First-principles data

interstitial H near the interface of SiO2 on Si(110), 3.0 Å into the amorphous SiO2 from interface 2, bonded to 1 O at charge +1, bonded to 1 Si at charge -1; TASK (remark: one site in one model; a metastable level in HSE06; its rebonding leaves an atom further out short of a bond; the H stays a proton, with its electrons on the stack's own atoms; its depth differs with its charge; the same calculation in HSE06 missed its lab check); energy of the 0/-1 charge transition level above the valence-band maximum of silicon 0.81 eV
a Si vacancy near the interface of Si3N4 on Si(111), 0.7 Å into the Si from interface 1, at a site bonded to 1 N + 3 Si; TASK (remark: one site in one model; the defect moves or rebonds away from this site; includes a wider rearrangement of the stack; the same calculation in HSE06 missed its lab check); energy of the +2/+1 charge transition level above the valence-band maximum of silicon 0.01 eV
interstitial H near the interfaces of HfO$_2$ on an interfacial SiO$_2$ layer on Si(110), 0.1 Å into the Si from interface 1, the upper (110) face of Si against SiO2, bonded to 1 O at charge +1, bonded to 1 Si at charge -1; HISS (remark: one site in one model; a metastable level in HSE06; its rebonding leaves an atom further out short of a bond; the same calculation in HSE06 missed its lab check); energy of the 0/-1 charge transition level above the valence-band maximum of silicon 1.23 eV
As_Si at a Si dangling bond with two Si and one O back-bonds near the Si(001)/HfO$_2$ interface, 0.5 Å into the silicon from its upper (001) interface with HfO$_2$ (interface 1); HSE06 hybrid DFT (remark: one site in one model; a metastable level; this method missed its lab check); energy of the 0/-1 charge transition level above the valence-band maximum of silicon 0.97 eV; energy of the -1/-2 charge transition level above the valence-band maximum of silicon 0.93 eV
near-interface N vacancy in Si$_4$O$_5$N$_2$/Si(001), 1.7 Å from interface 1 in a-Si$_4$O$_5$N$_2$, coordinated by 3 Si; HSE06 hybrid DFT (remark: one site in one model; the carrier is trapped on other atoms nearby; its rebonding leaves an atom further out short of a bond; this method missed its lab check); energy of the +1/0 charge transition level above the valence-band maximum of silicon 0.69 eV; E$_C$ − E$_t$ (+1/0, Si) 0.43 eV; ε(+1/0) − E$_{VBM}$, a-Si$_4$O$_5$N$_2$ 3.14 eV; trap depth below the conduction band of amorphous Si$_4$O$_5$N$_2$, +1/0 transition 2.87 eV
an O vacancy near the interface of Hf0.5Zr0.5O2/SiO2 on Si(001), 0.2 Å into the Si from interface 4, the lower (001) face of Si against SiO2, at a site bonded to 2 Si; r2SCAN meta-GGA (remark: one site in one model; one charge is only metastable; the same calculation in HSE06 missed its lab check); energy of the 0/-1 charge transition level above the valence-band maximum of silicon 2.29 eV; energy of the 0/-2 charge transition level above the valence-band maximum of silicon 1.68 eV; energy of the -1/-2 charge transition level above the valence-band maximum of silicon 1.06 eV